Computed values

Task: estimate the r2SCAN on HSE06 geometries result for interstitial Ta in α-Al2O3 in R-3c (charge 0, spin 1/2, about C1 symmetry, nucleus: O with 4 Al at 1.85 to 2.09 Å, 3.16 Å from the atom with the most spin) (remark: in a test radical the isotropic part was over 25% off the all-electron value).
Answer: isotropic hyperfine interaction with the oxygen-17 nucleus -25.8 MHz and anisotropic ¹⁷O hyperfine coupling constant b (A∥ = a + 2b) -2.52 MHz

Task: estimate the DFT-HSE06 result for the S$_{O}$–Si$_{Hf}$ complex in monoclinic hafnia in P2$_{1}$/c, #14 (charge -1, spin 1/2, on the O site with 4 Hf at a mean 2.20 Å, about C1 symmetry, nucleus: O with 1 Si at 1.70 Å and 2 Hf at 2.12 to 2.13 Å, 1.7 Å from the atom with the most spin) (remark: this charge is never the stable one).
Answer: isotropic hyperfine interaction with the oxygen-17 nucleus -57.3 MHz, anisotropic ¹⁷O hyperfine coupling constant b (A∥ = a + 2b) -7.05 MHz, ¹⁷O quadrupole coupling constant 2.50 MHz, η$_{EFG}$ 0.76, Voronoi spin population of the atom 0.050 electrons and s-projected spin magnetization within the atom's PAW sphere 0.006 electrons

Task: estimate the DFT-HSE06 result for La on Zr's site next to Ti on Zr's site in monoclinic ZrO2 in P21/c (charge -2, spin 1/2, about C1 symmetry, nucleus: O with 1 Ti at 1.92 Å, 1 Zr at 2.05 Å and 1 La at 2.27 Å, 1.92 Å from the atom with the most spin).
Answer: isotropic hyperfine interaction with the oxygen-17 nucleus 4.41 MHz, anisotropic ¹⁷O hyperfine coupling constant b (A∥ = a + 2b) -2.52 MHz, ¹⁷O quadrupole coupling constant 2.12 MHz, η$_{EFG}$ 0.36, Voronoi spin population of the atom 0.011 electrons and s-projected spin magnetization within the atom's PAW sphere -0.001 electrons

Task: estimate the DFT-HSE06 result for the N$_{O}$–Sc$_{Hf}$ complex in HZO in Pc, #7 (polar orthorhombic phase, Hf and Zr in alternate (001) planes, charge +3, spin 1/2, on the O site with 2 Hf and 1 Zr at a mean 2.11 Å, about C1 symmetry, nucleus: O with 2 Hf at 2.10 to 2.35 Å and 2 Zr at 2.22 to 2.23 Å, 3.61 Å from the atom with the most spin).
Answer: isotropic hyperfine interaction with the oxygen-17 nucleus -3.08 MHz, anisotropic ¹⁷O hyperfine coupling constant b (A∥ = a + 2b) -1.56 MHz, ¹⁷O quadrupole coupling constant 0.86 MHz, η$_{EFG}$ 0.69, Voronoi spin population of the atom 0.009 electrons and N$_{p}$↑ − N$_{p}$↓ in the atom's PAW sphere 0.007 electrons